Calculated properties

## Ba2Li6Mg2O19Ti6 [R-3, rhombohedral]
r2SCAN+U results
formation energy: -2.99 eV/atom

## normal spinel magnesium orthostannate
hybrid DFT (HSE06) results
V/N: 11.2 Å³/atom

## AgVF6 [P21/c]
DFT (r2SCAN) results
theoretical band gap Eg: 1.16 eV

## MgO2Zn [R-3m, rhombohedral]
r2SCAN+rVV10 results
V/N: 9.4 Å³/atom